decomposition of surface-bound SiHF2 to surface-bound SiF2 and hydrogen adatom on Mo(110) | r2SCAN+rVV10//rev-vdW-DF2 (remark: the same calculation in rev-vdW-DF2 missed its lab check) | barrier height from the adsorbed reactant to the transition state 0.08 eV
a-SiO2 (4.1 OH/nm²), pivalic acid adsorbed, 1.45 nm² of surface per supercell | r2SCAN+rVV10 (remark: one patch of a glass that a learned potential made; the slab has a lower form) | closest O···H contact, O of the molecule to H of the surface 1.74 angstrom | closest H···O contact, H of the molecule to O of the surface 1.83 angstrom | Bader charge of the adsorbate 0.04 e
amorphous-phase ZrO2, one Ne atom, transition state at a single cell's bottleneck: centre to nearest atom of the empty glass 1.56 Å, ring composition 4 Zr and 4 O, shortest guest–glass separation Ne···O 2.07 Å | r2SCAN+rVV10 (remark: a learned potential made the glass) | highest harmonic frequency of the guest (host atoms fixed) 510 cm-1 | 2nd highest harmonic vibrational wavenumber of the guest in the rigid glass 250 cm-1
the Σ3 (112)[1-10] symmetric tilt grain boundary in CsCl-type RhAl | LAK + Landauer transport (remark: the same calculation in r2SCAN missed its lab check on pure metals' clean boundaries) | resistance-area product 1.91 fΩ m² | mean electron reflection probability 44.1 % | Landauer G/A 0.2306 ×10¹⁵ S/m²
Ge on Mo's site in free-standing monolayer 2H-MoTe2 | HSE06 (remark: such sites, shapes and spins missed their lab check) | nearest-neighbor Ge–Te distance in charge state +1 2.67 angstrom | Bader charge of the Ge atom in charge state +1 0.31 e | nearest-neighbor Ge–Te distance in charge state 0 2.67 angstrom | Bader charge of the Ge atom in charge state 0 0.37 e | nearest-neighbor Ge–Te distance in charge state -1 2.69 angstrom | Bader charge of the Ge atom in charge state -1 0.37 e
the gas-phase dissociative electron attachment e⁻ + SiF2BrI → SiF2Br + I⁻ | B2GP-PLYP-D3(BJ)//ωB97X-D3(BJ) (remark: not checked against measurements) | 0 K thermochemical threshold energy 0.30 eV
amorphous InGaZnO_x (In/Ga/Zn molar ratio 5/1/3), O atom (bonded to 1 In, 1 Ga and 2 Zn; 3.62 Å from the defect) at an O vacancy holding two H (charge 0; as two H on metals; the missing O was bonded to 3 In and 1 Zn; nearest metals In at 2.0 Å, In at 2.5 Å, Zn at 2.5 Å, In at 2.7 Å and In at 2.8 Å) | LAK on r2SCAN geometries (remark: such values missed their lab check; a learned potential made the glass; includes a lasting rearrangement of the glass) | ¹⁷O quadrupolar coupling constant C_Q 2.22 MHz
BaZn2Sn2 (P4/nmm), r2SCAN structure | LAK | ballistic-limit conductance per cross-sectional area, current crossing the (001) plane 0.107 ×10¹⁵ S/m² | ballistic-limit conductance per cross-sectional area, current crossing the (100) plane 0.388 ×10¹⁵ S/m² | ballistic-limit conductance per cross-sectional area, current crossing the (110) plane 0.348 ×10¹⁵ S/m² | ballistic-limit conductance per cross-sectional area, current crossing the (101) plane 0.365 ×10¹⁵ S/m² | ballistic-limit conductance per cross-sectional area, current crossing the (111) plane 0.337 ×10¹⁵ S/m²
gaseous La(OMe)2, name: dimethoxolanthanum | ωB97M-V without VV10//ωB97X-D3(BJ) | dipole moment 0.64 D
borosilicate glass with four B to 15 Si (modelled as Si30B8O72), reaction B-O + H2O → B-OH + H-O of one molecule with one B-O bond, at one 1.37 Å bond picked as typical, with the attacked B bonded to 3 O, and the leaving O to 1 B and 1 Si at an angle of 130° to the bond, at the transition state | r2SCAN+rVV10 (remark: the glass is a bond-switching model) | imaginary frequency ν‡ with the rest of the glass network frozen 1187 cm-1 | separation between the B under attack and the departing O 1.64 angstrom | B(attacked)–O(molecule) distance 1.53 angstrom | distance between the attacking molecule's oxygen and the transferring hydrogen 1.26 angstrom | distance of the transferred hydrogen atom from the leaving oxygen atom 1.21 angstrom
H_fcc/Ru(0001) at θ_H = 1, O atom (in C2H2F3O2; bonded to H and C) of reacted CF3COOH (turned into C2H2F3O2 (with H from the slab, on Ru)), surface coverage 0.99 nm⁻² | PBEsol ΔSCF on r2SCAN+rVV10 geometries (remark: its lab check passed, but had no case like this; other products may be lower) | O 1s core-level binding energy (CLBE, Fermi-level reference, aligned to one measured peak) 533.05 eV
amorphous indium zinc oxide with an atomic In:Zn ratio of 1:3, In atom (neighbours O at 2.06, 2.10, 2.12, 2.21 and 2.27 Å; nearest metal Zn at 3.09 Å; 4.78 Å from the defect) at an O vacancy (charge +1; the missing O was bonded to 1 In and 3 Zn; nearest metals In at 1.9 Å, Zn at 2.2 Å, Zn at 2.5 Å, Zn at 2.5 Å and In at 3.3 Å) | r²SCAN (remark: a learned potential made the glass; it may ionize in a larger cell; this form is never the stable one in HSE06) | Ns↑ − Ns↓ in the atom's PAW sphere 0.007 electrons | spin-up minus spin-down p occupancy of the atom's PAW sphere 0.002 electrons | local d spin magnetization in the PAW sphere 0.000 electrons
vacant O site in amorphous InGaZnO4 (270 K/ps quench), 168-atom supercell, sample 4 | r²SCAN (remark: a learned potential made the glass; not checked against measurements) | site-averaged energy over all O sites above the lowest-energy form found, q = +2, locally relaxed 1.96 eV | standard deviation of the energy over all oxygen sites, charge +2, each only locally relaxed 0.74 eV
amorphous indium gallium oxide with an atomic In:Ga ratio of 1:2, In atom (with a share of the trapped electrons; neighbours O at 2.12, 2.15, 2.18 and 2.62 Å; nearest metal In at 2.72 Å; 2.85 Å from the defect) at interstitial H (charge -1; as a hydroxyl; nearest metals Ga at 2.4 Å, In at 2.5 Å, In at 2.8 Å, Ga at 2.9 Å and Ga at 3.0 Å) | HSE06 on r2SCAN geometries (remark: such values missed their lab check, which had only other elements; a learned potential made the glass; it may ionize in a larger cell; metals trap two of the electrons, and in HSE06 such forms are almost never as stable as charge +1) | ¹¹⁵In NMR quadrupolar coupling parameter C_Q -296 MHz | EFG asymmetry parameter η 0.41
the reaction COOH* → CO2* + H* on Al/Ni-terminated NiAl(110) | harmonic transition-state theory on optB88-vdW//rev-vdW-DF2 (remark: the same calculation in rev-vdW-DF2 missed its lab check on barriers) | log10(k1/s⁻¹), forward step, T = 200 °C 4.3 | log10(k1/s⁻¹), forward step, T = 300 °C 5.7 | log10(k1/s⁻¹), forward step, T = 400 °C 6.7 | log10 of the backward rate constant in site⁻¹ s⁻¹ at 300 °C and unit coverages 1.2
an isolated pair of neutral Ar and Tl atoms, lowest electronic state found, relative to the separate atoms | scalar-relativistic LDA (remark: not checked against measurements) | interatomic potential at 0.3 Å 8428.9 eV | interatomic potential at 0.35 Å 5683.5 eV | interatomic potential at 0.4 Å 3943.8 eV | interatomic potential at 0.45 Å 2802.5 eV | interatomic potential at 0.5 Å 2043.2 eV | interatomic potential at 0.6 Å 1162.5 eV
SiO2/Si(001) interface, Si atom (bonded to 4 O at 1.60 to 1.62 Å; 5.6 Å into the amorphous SiO2 from the interface) (the higher in binding energy of 2 such) in a stack | r2SCAN ΔSCF on HSE06 geometries (remark: atoms' shifts narrowly missed their lab check; one small model of the interface; the frozen core made Si's shifts 12% too large in test molecules; includes this model's interface dipole) | Si 2p BE shift (reference: mean Si⁰ peak position inside the Si layer) 4.23 eV
N in place of one Al atom 5.5 Å below the Al-terminated γ-TiAl(110) surface, indices of the four-atom cell, N relaxes off the site | r2SCAN+rVV10 on rescaled rev-vdW-DF2 geometries (remark: the same calculation in rev-vdW-DF2 missed its lab check on pure metals; the slab may have a lower magnetic state) | E_subst for N replacing Al, with μ(N) = E(NH3, gas) − (3/2)E(H2, gas) and μ(Al) = E(solid Al) per atom 0.97 eV
amorphous indium gallium oxide with an atomic In:Ga ratio of 1:5, O atom (bonded to 2 In and 1 Ga; 3.59 Å from the defect) at an O vacancy (charge 0; the missing O was bonded to 2 In and 2 Ga; nearest metals In at 2.0 Å, In at 2.0 Å, Ga at 2.1 Å, Ga at 2.5 Å and Ga at 3.1 Å) | HSE06 on r2SCAN geometries (remark: such values missed their lab check; a learned potential made the glass) | ¹⁷O quadrupolar coupling constant C_Q 5.93 MHz
dissociative electron attachment to gas-phase H2SO4 yielding H⁻ and HOSO3, parent molecule: sulfuric acid | r2SCAN-D4//ωB97X-D3(BJ) (remark: not checked against measurements) | 0 K thermochemical threshold energy 3.56 eV
wz-Al0.67Sc0.33N with a cation-site B concentration of 8.33%, (0001) film, +1% biaxial strain, one Al28Sc16B4N48 SQS | r²SCAN (remark: not checked against measurements) | open-circuit LA velocity along c, vL^D 8.11 km/s
reaction Si3H8* → SiH3SiHSiH3* + H* on Ru/Si-terminated CsCl-type RuSi(110) precovered with 1.2 dmbd per nm², 1.7 nm² cell, dmbd: 2,3-dimethylbutadiene | r2SCAN+rVV10//rev-vdW-DF2 (remark: the same calculation in rev-vdW-DF2 missed its lab check on clean surfaces' barriers; a bond is so stretched that an adsorbate may be little more than its pieces; an adsorbed state may be short-lived; the surface itself rearranges) | reverse activation barrier from the separately adsorbed products 0.20 eV
H2S adsorbate on hexagonal La2O3(0001) bearing 10.0 OH per nm² from hydroxylation, coverage 0.83 per nm², reacted: split into SH (on La) and H (on O), 1 S-H bond opened | r2SCAN+rVV10 (remark: not checked against measurements; one of several forms of this termination; the surface is metastable, as it has a lower form; other products may be lower) | reactive chemisorption energy, gas-phase reference (negative = exothermic) -1.32 eV
a Ga dangling bond (backed by three N) near the interface of SiO2 on GaN(1-100), 0.7 Å into the GaN from interface 1, total charge 0, reaction: Ga• + H2 → Ga-H + H | r²SCAN (remark: one path at one site in one model; the end was held apart, and is no minimum; not checked against measurements) | energy of the reaction-path end point relative to the neutral dangling bond and H2 at infinite separation 1.34 eV